r²SCAN run on Zr2MoPd (Fm-3m, No. 225) finished: ΔH_f = -0.3 eV atom⁻¹
r²SCAN run on Y2Te5O13 (P-1, No. 2) finished: ΔH_f = -1.9 eV atom⁻¹